Simulation summary

1. ferroelectric Pca21-phase Hf0.25Zr0.75O2 with uncompensated V_O (3.12% of O sites), zero stress, one Zr24Hf8O62 SQS supercell, coherent switching, oxygen moving across the cation planes, Pbcm pathway: r2SCAN+rVV10 (remark: this method missed its lab check; real films switch at far lower fields) intrinsic coercive field for forward switching, from the steepest slope of the energy path 13.4 MV/cm, intrinsic coercive field from max. dE/dP along the path, backward switching 13.0 MV/cm
2. polar orthorhombic (Pca21) HfO2 with Al on 6.25% of the cation sites, compensating vacancies on 1.56% of the O sites and uncompensated vacancies on 1.56% of the O sites, stress-free, one quasi-random Hf30Al2O62 cell, uniform polarization reversal through the tetragonal structure: r2SCAN+rVV10 (remark: this method missed its lab check; the tetragonal structure is distorted; real films switch at far lower fields) intrinsic coercive field for forward switching, from the steepest slope of the energy path 15.8 MV/cm, intrinsic coercive field from max. dE/dP along the path, backward switching 8.0 MV/cm
3. polar orthorhombic (Pca21) HfO2 with Ta on 12.5% of the cation sites and N on 6.25% of the anion sites, stress-free, one quasi-random Hf28Ta4O60N4 cell, uniform polarization reversal through the tetragonal structure: LDA (remark: the same calculation in r2SCAN+rVV10 missed its lab check; the tetragonal structure is distorted; real films switch at far lower fields) intrinsic coercive field for forward switching, from the steepest slope of the energy path 19.3 MV/cm, intrinsic coercive field from max. dE/dP along the path, backward switching 20.2 MV/cm
4. vacancy-compensated Mg-doped Pca2₁ Hf0.5Zr0.5O2, Mg on 3.12% of cation sites and vacancies on 1.56% of O sites, (001) film, -2% biaxial strain, Zr16Hf15MgO63 SQS cell, homogeneous polarization switching via the tetragonal phase: r2SCAN (remark: the same calculation in r2SCAN+rVV10 missed its lab check; real films switch at far lower fields) intrinsic coercive field for forward switching, from the steepest slope of the energy path 11.7 MV/cm, intrinsic coercive field from max. dE/dP along the path, backward switching 10.6 MV/cm
5. wurtzite GaN with compensating vacancies on 2.08% of the cation sites and compensating vacancies on 2.08% of the N sites, stress-free, Ga47N47 cell, uniform polarization reversal through the layered hexagonal structure: PBEsol (remark: the same calculation in r2SCAN+rVV10 missed its lab check; real films switch at far lower fields) intrinsic coercive field for forward switching, from the steepest slope of the energy path 38.4 MV/cm, intrinsic coercive field from max. dE/dP along the path, backward switching 38.5 MV/cm
6. La- and F-doped o-HfO2 (Pca2₁), La on 3.12% of cation sites and F on 1.56% of anion sites, zero stress, one Hf31LaO63F SQS supercell, coherent switching, oxygen moving across the cation planes, Pbcm pathway: r2SCAN+rVV10 (remark: this method missed its lab check; real films switch at far lower fields) intrinsic coercive field for forward switching, from the steepest slope of the energy path 16.9 MV/cm, intrinsic coercive field from max. dE/dP along the path, backward switching 16.9 MV/cm
7. Hf-substituted wurtzite GaN (cation-site fraction 12.5%) with compensating cation vacancies (cation-site fraction 4.17%), stress-free, single Ga40Hf6N48 special quasirandom structure, collective polarization reversal through the hexagonal-BN-like intermediate: r2SCAN (remark: the same calculation in r2SCAN+rVV10 missed its lab check; real films switch at far lower fields) intrinsic coercive field for forward switching, from the steepest slope of the energy path 26.9 MV/cm, intrinsic coercive field from max. dE/dP along the path, backward switching 28.0 MV/cm
8. scandium-doped wurtzite AlN (25% of cation sites), film orientation (0001), biaxial strain 0%, one Al36Sc12N48 SQS, switching path: uniform, via layered hexagonal: PBEsol (remark: the same calculation in r2SCAN+rVV10 missed its lab check; real films switch at far lower fields) intrinsic coercive field for forward switching, from the steepest slope of the energy path 23.7 MV/cm, intrinsic coercive field from max. dE/dP along the path, backward switching 23.2 MV/cm